{"formula": "AlEt3 adsorbed on amorphous HfO2 with 6.7 F per nm²", "case": "undissociated, 0.84 molecules/nm²", "xc": "r²SCAN+rVV10", "remark": "one small patch, and a learned potential made the glass; the surface is metastable, as it has a lower form", "shortest bond length between an C atom of the adsorbate and an Hf atom of the surface [Å]": 2.68, "shortest bond length between an Al atom of the adsorbate and an O atom of the surface [Å]": 1.89, "largest change in Al-C bond length on adsorption [Å]": 0.090}